{"compound": "V4TiZrGe4", "space_group": "No. 83", "method": "AM05", "remark": "doubtful: it includes the strain energy of another functional's geometry", "enthalpy of mixing ΔH_mix from the P4/mbm end members TiV2Ge2 and ZrV2Ge2 [meV/atom]": 6.911}